LaAgSb2 (space group P4/nmm, No. 129), +2.4% biaxial strain in the (100) plane
functional: r2SCAN
density of states within about 0.2 eV of the Fermi level: 0.189 states/eV per atom
mean in-plane stress, positive in tension: 2.450 GPa

GaSbN2 (space group P3m1, No. 156), on the lattice of GaAlN2
functional: PBE
density of states within about 0.2 eV of the Fermi level: 0.330 states/eV per atom
mean Fermi velocity: 4.367 10⁵ m/s

TaNb2HfC3 (space group R3m, No. 160)
functional: PBEsol
density of states within about 0.2 eV of the Fermi level: 0.453 states/eV per atom

Ni2ReSn (space group Fm-3m, No. 225), on the lattice of Ni2MnSn
functional: PBEsol
density of states within about 0.2 eV of the Fermi level: 1.158 states/eV per atom
mean Fermi velocity: 2.172 10⁵ m/s
spin polarisation near the Fermi level: -13.13 %
elastic constant C11: 229.3 GPa
elastic constant C12: 262.0 GPa
elastic constant C44: 97.94 GPa

FeCo2NiB2 (space group Fmm2)
functional: WC
density of states within about 0.2 eV of the Fermi level: 1.001 states/eV per atom
spin polarisation near the Fermi level: -49.56 %
largest spin moment on one atom: 2.049 μB

NbWGe2 (space group Pmmm, No. 47), at 3 GPa
functional: SCAN
density of states within about 0.2 eV of the Fermi level: 0.529 states/eV per atom
mean Fermi velocity: 6.770 10⁵ m/s

MoRuSe2Te2 (space group P2/m, No. 10), at 4 GPa
functional: rVV10
density of states within about 0.2 eV of the Fermi level: 0.416 states/eV per atom

NiFe (space group Pmmn, No. 59), -2% biaxial strain in the (001) plane
functional: LDA
density of states within about 0.2 eV of the Fermi level: 0.989 states/eV per atom
mean Fermi velocity: 2.602 10⁵ m/s
spin polarisation near the Fermi level: -25.55 %
largest spin moment on one atom: 2.435 μB
experiment: unstrained Fe0.5Ni0.5 (alloy, Fm-3m): ordered moment 2.6 μB (for Fe, neutron diffraction and magnetometry)

rock-salt HfN (space group Fm-3m)
functional: WC
density of states within about 0.2 eV of the Fermi level: 0.300 states/eV per atom

TiHf2NbSi4 (space group Pmmm), +3.6% shear strain between [010] and [001]
functional: LAK
density of states within about 0.2 eV of the Fermi level: 0.478 states/eV per atom

GaAlNAs (space group P3m1, No. 156)
functional: r²SCAN+rVV10
density of states within about 0.2 eV of the Fermi level: 0.093 states/eV per atom

Heusler FeCo2In (space group Fm-3m, No. 225), +1.5% biaxial strain in the (001) plane
functional: PBE
remark: doubtful
density of states within about 0.2 eV of the Fermi level: 0.419 states/eV per atom
spin polarisation near the Fermi level: 0.65 %